DFT results

transition-state theory on r2SCAN+rVV10 predicts that the reaction Mo(PhEt)(PhEt·H)* + H2 → MoH(PhEt)* + PhEt·H2 on amorphous Al2O3 with 7.2 OH per nm², carrying the product of O-H* + Mo(PhEt)2 → O-Mo(PhEt)(PhEt·H)* (2.22 nm² cell, gas at 10 Pa) (remark: not checked against measurements; a lower path may exist; a spin crossing wasn't calculated; a structure isn't fully relaxed; an unconfirmed saddle; its electronic state is in doubt; one patch of a glass that a learned potential made; the saddle may be that of another motion; the slab has a lower form; with estimated vibrations) has a Arrhenius activation energy of the reaction from the adsorbed state (250 °C) of 1.31 eV, a log10 of the prefactor of the reaction from the adsorbed state in s⁻¹ (250 °C) of 11.9, a log10 of the rate constant of the reaction from the adsorbed state in s⁻¹ (250 °C) of -0.7, a log10 of the reverse rate constant in s⁻¹ (250 °C) of 9.5 and a log10 of the reaction probability per collision (250 °C) of -14.6. transition-state theory on optB88-vdW//r2SCAN+rVV10 predicts that HfCl4 adsorbed on a full inhibitor layer of 1,2-ethanedithiol (bound by ethanedithiol → C2H5S2* + ½ H2; 6.1 per nm²) on bare Cu(111) (1.48 nm² cell, gas at 10 Pa) (remark: not checked against measurements; with estimated vibrations) has a log10 of the equilibrium fractional coverage by the intact molecule, ignoring reactions (250 °C) of -5.4. optB88-vdW//r2SCAN+rVV10 gives HfCl4 adsorbed on a full inhibitor layer of butylsilane (bound by SiH3(nBu) → SiC4H10* + H2; 6.3 per nm²), less one molecule per cell, on clean Ru(0001) surface (1.57 nm² of surface per supercell) (remark: not checked against measurements; the reference layer relaxed to a lower form) a molecular adsorption energy (negative if bound) of -0.53 eV. rev-vdW-DF2//r2SCAN+rVV10 gives bis(cyclopentadienyl)ruthenium adsorbed on dried a-SiO2 substrate with strained Si exposed at the surface and free OH at 1.4 groups/nm² (1.45 nm² of surface per supercell) (remark: not checked against measurements; one patch of a glass that a learned potential made; the slab has a lower form) a molecular adsorption energy (negative if bound) of -0.73 eV. rev-vdW-DF2//r2SCAN+rVV10 predicts that the reaction Ru(tmm)(CO)3 → Ru(tmm)(CO)2* + CO* (Ru(tmm)(CO)3 = tricarbonyl(trimethylenemethane)ruthenium) at a full inhibitor layer of pentanenitrile (bound by BuCN → C5H8N* + ½ H2; 2.8 per nm²) on bare TiN(100) surface (1.78 nm² of surface per supercell) (remark: not checked against measurements; from a constrained structure, not a true saddle; its electronic state is in doubt) has an activation barrier (from the adsorbed state) of 1.46 eV. optB88-vdW//r2SCAN+rVV10 gives the reaction Ru(dmbd)(CO)3 → Ru(dmbd)(CO)2* + CO (Ru(dmbd)(CO)3 = tricarbonyl(2,3-dimethylbutadiene)ruthenium) on chlorinated (-111) surface of monoclinic HfO2 with terminal and bridging Cl coverages of 2.3 and 6.9 nm⁻², respectively (1.31 nm² of surface per supercell) (remark: not checked against measurements; includes the strain of a crowded layer) a reaction energy (from the separated reactants to the adsorbed products) of 0.58 eV, a reaction energy (from the separated reactants to the separated products) of 0.82 eV and a desorption energy of the gaseous product of 0.24 eV. r2SCAN+rVV10 predicts that the reaction [C6H5N]H* + HfCl4 → [C6H5N]HfCl3* + HCl at a full inhibitor layer of aniline (bound by aniline → C6H6N* + ½ H2; 2.7 per nm²), less one molecule per cell, on bare W(110) (1.48 nm² cell) (remark: not checked against measurements; from a constrained structure, not a true saddle) has a transition-state energy (relative to the separated reactants) of -1.46 eV and an activation barrier (from the adsorbed state) of 1.22 eV. transition-state theory on r2SCAN+rVV10 gives the reaction Mo(PhEt)2 → Mo(PhEt)* + PhEt* (Mo(PhEt)2 = bis(ethylbenzene)molybdenum) on bare Co(0001) (1.47 nm² cell, gas at 10 Pa) (remark: this method missed its lab check on sticking probabilities; a structure isn't fully relaxed; from a constrained structure, not a true saddle; with estimated vibrations) a log10 of the reaction probability per collision (250 °C) of 0.0. transition-state theory on optB88-vdW//r2SCAN+rVV10 gives the reaction Ru(tmm)(CO)3 → RuC6H6O2* + CO* (Ru(tmm)(CO)3 = tricarbonyl(trimethylenemethane)ruthenium) at a full inhibitor layer of butanethiol (bound by BuSH → C4H9S* + ½ H2; 5.0 per nm²) on Mo(110), with half a layer of O in threefold hollows (2×1) (1.82 nm² cell, gas at 10 Pa) (remark: not checked against measurements; a structure isn't fully relaxed; from a constrained structure, not a true saddle; with estimated vibrations) a log10 of the rate constant of the reaction from the adsorbed state in s⁻¹ (250 °C) of -25.4. transition-state theory on optB88-vdW//r2SCAN+rVV10 predicts that the reaction C4H9O3P* + H* + H2O → BuPO3H2 + OH* at a full inhibitor layer of butylphosphonic acid (bound by BuPO3H2 → PC4H10O3* + H*; 2.8 per nm²) on wurtzite CoO(0001) with 5.7 bridging OH per nm² (a model of native cobalt oxide) (lateral cell area 1.40 nm², under 10 Pa of gas) (remark: r2SCAN+rVV10 missed its lab check on layers' densities and losses; a higher saddle may lie on the way; an unconfirmed saddle; includes a rearrangement of the surface; this method nearly closes the oxide's gap; with estimated vibrations) has a Arrhenius activation energy of the reaction from the adsorbed state (250 °C) of 1.34 eV and a log10 of the rate constant of the reaction from the adsorbed state in s⁻¹ (250 °C) of 2.5. transition-state theory on optB88-vdW//r2SCAN+rVV10 gives H2O adsorbed on a full inhibitor layer of ethanol (bound by EtOH + OH* → C2H5O* + H2O; 3.4 per nm²) on a-WO3 surface (4.1 OH nm⁻²) representing the native oxide of tungsten (1.46 nm² of surface per supercell) (remark: r2SCAN+rVV10 missed its lab check on layers' densities and losses; one patch of a glass that a learned potential made) a Arrhenius activation energy of molecular desorption (250 °C) of 0.45 eV, a log10 of the rate constant of molecular desorption in s⁻¹ (150 °C) of 11.1, a log10 of the rate constant of molecular desorption in s⁻¹ (250 °C) of 12.1 and a log10 of the rate constant of molecular desorption in s⁻¹ (350 °C) of 12.8.